DFT results

the study of doping limits (r2SCAN+rVV10, against HSE06's band edges) run on LiCuIn2Te4 in I-4 finished: n-type doping limit below the conduction-band bottom = 0.53 eV, p-type doping limit above the valence-band top = 0.08 eV, lower doping limit = 0.08 eV
the study of doping limits (r2SCAN, against HSE06's band edges) run on calcium vanadium oxide (CaV2O6) in C2/m, No. 12 finished: n-type doping limit below the conduction-band bottom = 0.44 eV, p-type doping limit above the valence-band top = 1.96 eV
the study of doping limits (r2SCAN+rVV10, against HSE06's band edges) run on mercury cadmium telluride (HgCd2Te3) in Cc, No. 9 finished: n-type doping limit below the conduction-band bottom = -0.16 eV, p-type doping limit above the valence-band top = -0.24 eV
the study of doping limits (r2SCAN, against HSE06's band edges) run on Mg4Sb2O9 in P-3c1 finished: n-type doping limit below the conduction-band bottom = 0.13 eV, p-type doping limit above the valence-band top = 1.73 eV
the study of doping limits (r2SCAN, against HSE06's band edges) run on rutile O2Sn finished: n-type doping limit below the conduction-band bottom = -2.518 eV, p-type doping limit above the valence-band top = 0.58 eV
the study of doping limits (r2SCAN+rVV10, against HSE06's band edges) run on cesium dysprosium zinc telluride (CsDyZnTe3) in Cmcm, No. 63 finished: n-type doping limit below the conduction-band bottom = 0.33 eV, p-type doping limit above the valence-band top = -0.43 eV, higher doping limit = 0.33 eV
the study of doping limits (r2SCAN, against HSE06's band edges) run on B2O6PbTi in R-3, No. 148 finished: n-type doping limit below the conduction-band bottom = 0.66 eV, p-type doping limit above the valence-band top = 0.96 eV
the study of doping limits (r2SCAN+rVV10, against HSE06's band edges) run on MgPSSe2 in C2/m, No. 12 finished: n-type doping limit below the conduction-band bottom = 1.07 eV, p-type doping limit above the valence-band top = 0.15 eV
the study of doping limits (r2SCAN, against HSE06's band edges) run on LaO4Sb in P21/c, No. 14 finished: n-type doping limit below the conduction-band bottom = -0.21 eV
the study of doping limits (r2SCAN, against HSE06's band edges) run on Cu3S2Se2V in Cmm2, No. 35 finished: n-type doping limit below the conduction-band bottom = -0.013 eV, p-type doping limit above the valence-band top = -0.60 eV
the study of doping limits (r2SCAN, against HSE06's band edges) run on hafnium tin oxide (HfSnO4) in Cmmm, No. 65 finished: n-type doping limit below the conduction-band bottom = -0.45 eV, p-type doping limit above the valence-band top = 0.67 eV, lower doping limit = -0.45 eV
the study of doping limits (r2SCAN, against HSE06's band edges) run on pyrite-type GeN2 finished: n-type doping limit below the conduction-band bottom = 1.09 eV, p-type doping limit above the valence-band top = -0.64 eV, higher doping limit = 1.09 eV
the study of doping limits (r2SCAN+rVV10, against HSE06's band edges) run on Li2SnSiS4 in I-42m finished: n-type doping limit below the conduction-band bottom = 1.15 eV
the study of doping limits (r2SCAN, against HSE06's band edges) run on potassium terbium copper sulfide (KTb2CuS4) in Cmcm, No. 63 finished: n-type doping limit below the conduction-band bottom = 0.09 eV, p-type doping limit above the valence-band top = -0.22 eV
the study of doping limits (r2SCAN+rVV10, against HSE06's band edges) run on rubidium copper zirconium telluride (RbCuZrTe3) in P21/m, No. 11 finished: n-type doping limit below the conduction-band bottom = -0.35 eV
the study of doping limits (r2SCAN, against HSE06's band edges) run on magnesium indium aluminum telluride (MgInAlTe4) in I-4, No. 82 finished: n-type doping limit below the conduction-band bottom = 0.52 eV, p-type doping limit above the valence-band top = 0.81 eV, lower doping limit = 0.52 eV